Computed values

compound  system  theory  remark  E_B(N 1s) (adsorbate-free surface E_vac = 0, calibrated to one experimental line) [eV]
bare monoclinic HfO2(-111)  N atom (bonded to 2 C and Zr; one of 2 alike) of intact adsorbed Zr(NMe2)4, coverage 0.76 per nm²  HSE06 ΔSCF on r2SCAN+rVV10 geometries  its lab check passed, but had no case like this  402.42